orthorhombic LiCeNi4As4 (Cmmm, No. 65) by r²SCAN -> magnetic moment 0.08 μB per atom
orthorhombic CsSmMgTe3 (Cmcm, No. 63) by PBE (remark: 4f moments left out) -> magnetic moment 0.00 μB per atom
cubic Ba2ZrReO6 (Fm-3m, No. 225) by PBE0 -> magnetic moment 0.00 μB per atom
tetragonal Ca5Mg4In (P4/m, No. 83) by r²SCAN -> magnetic moment 0.00 μB per atom